Q: What does PBEsol+D3(BJ) give for As4SSe3I4 in Pm?
A: The mean electron mass is 0.22 m_e.

Q: What does r²SCAN give for HfOsSi in P-62m (+1.2% uniaxial strain along [11-20])?
A: The lattice constant a is 6.612 Å, the lattice constant c is 3.699 Å, the density is 14.02 g/cm³, the mean distance to the nearest neighbour is 2.567 Å, the shortest distance from Si to its first shell of neighbours is 2.465 Å and the longest distance from Si to its first shell of neighbours is 2.761 Å.